Computed values

Compound, Space group, Case, Functional, Remark, Result
Ba4Cu3, C2/m, -, r²SCAN+SOC, doubtful: it includes the strain energy of another functional's geometry, formation energy 0.06 eV/atom
Mg2CdZn2Se5(100) slab, I-4m2, t_film = 4.1 Å, r²SCAN-L, -, ionization potential 5.89 eV
La8Ge5Sb, I-4, "neutral Vac_{La} (9-fold site), 28 atoms per supercell, pure elements as reference", r2SCAN, -, formation energy 2.66 eV
Ni2CuAl(100) slab, I4/mmm, t_film = 9.3 Å, mBEEF, -, density of states within about 0.2 eV of the Fermi level 0.417 states/eV per atom
B2 PdCu, Pm-3m, "Re substituting for Cu, 1 in 16", PBEsol, -, density of states within about 0.4 eV of the Fermi level 0.576 states/eV per atom
Mg4Pd3, R-3, "Li_{Pd}, 1/12 substitution", vdW-DF3-opt1, doubtful, density of states within about 0.4 eV of the Fermi level 0.382 states/eV per atom
KLi2SbSe4, I-42m, "Bi substituting for Se, 1 in 16", r2SCAN, -, substitution energy 1.94 eV
TiTa2WN4, P3m1, -, PET-OMAD-S (machine-learned potential), -, formation energy -1.24 eV/atom
AgSAsO, P21, "neutral Vac_{Ag} (site 2 of 2), 32 atoms per supercell, pure elements as reference", PBEsol, -, formation energy 0.75 eV
Nb2CSb, R-3m, "(11-20) surface, 11.4 Å film", MS-PBEl, -, density of states within about 0.2 eV of the Fermi level 0.665 states/eV per atom
Sr2Bi2O5, P21/c, "Cd_{Bi}, 1/8 substitution", r2SCAN, -, substitution energy 2.08 eV
Cd4HgS5, Imm2, "(010) surface, 10.3 Å film", TASK, -, electron affinity 3.80 eV
MgHgS2, R-3m, -, WC, -, volume 23.8 Å³/atom
RhPdNi2Ge2, P4mm, "neutral Rh vacancy, 24-atom cell, from the pure elements", SevenNet-l3i5 (machine-learned potential), -, formation energy 0.77 eV
ScPdAg(110) slab, I4mm, t_film = 9.7 Å, HSE06, -, work function 3.73 eV
Ti2Ge, I4/mcm, "(101) surface, 11.7 Å film", LDA, doubtful: it includes the strain energy of another functional's geometry, surface energy 2.19 J/m2
Cs2SnCl2I2, I4/mmm, "neutral Vac_{Cl}, 35-atom supercell", r2SCAN, -, mean outward shift of the defect site's first shell of neighbours -0.781 Å; largest shift of a host atom 0.781 Å
Cd6SnO8, Fm-3m, -, r2SCAN, -, hole mass (harmonic mean over directions) 0.826 m_e
ScPS4, -, sheet, LDA, -, electron affinity 4.85 eV
Zn2Sn2NAs3, C2, "P_{As} (site 1 of 2), 1/12 substitution", HSE06, -, calculated widest gap near the Fermi level 0.380 eV; calculated gap between filled and empty levels 0.380 eV
xifengite (Fe5Si3), -, "Ga_{Fe} (15-fold site), 1/20 substitution", SCAN+rVV10, doubtful, net spin moment of the cell 32.92 μB
Yb4Ni8Sn3Pb, P4/mmm, -, TPSS, doubtful: it includes the strain energy of another functional's geometry, formation energy -0.20 eV/atom
Sn2Ge3STe4, Cm, -, r2SCAN, -, calculated band gap 0.57 eV
Co2PtPd, P4/mmm, -, SevenNet-l3i5 (machine-learned potential), -, lowest optical phonon at the zone centre (negative if imaginary) 52.33 cm⁻¹
Sn7Ge7Si2, P3m1, "neutral Vac_{Ge} (site 3 of 7), 48-atom supercell", r2SCAN, -, mean outward shift of the defect site's first shell of neighbours -0.380 Å; largest shift of a host atom 0.403 Å
Ti3In2, R-3m, -, PET-OMat-S (machine-learned potential), -, bulk modulus 95 GPa
WMoGeSi3, P4/mmm, "neutral Vac_{Si} (next to 4 Ge, 1 Mo, 1 Si and 4 W), 48-atom supercell", HSE12, -, density of states within about 0.4 eV of the Fermi level 0.197 states/eV per atom
BaPt2Al2(101) slab, I4/mmm, t_film = 8.0 Å, r²SCAN+D3(BJ)+SOC, doubtful, density of states within about 0.2 eV of the Fermi level 0.596 states/eV per atom
CaLaPt4In2(11-20) slab, P-6m2, t_film = 11.5 Å, HISS, -, density of states within about 0.2 eV of the Fermi level 0.349 states/eV per atom
CsRb4CuSb2, R-3m, -, SevenNet-0 (machine-learned potential), -, elastic Debye temperature 100.6 K
SbSeO, -, "S_{Sb} in a sheet, 1/10 substitution", r2SCAN, -, calculated gap between filled and empty levels 0.784 eV
VO2, C2/m, -, LDA, -, magnetic moment 0.33 μB/atom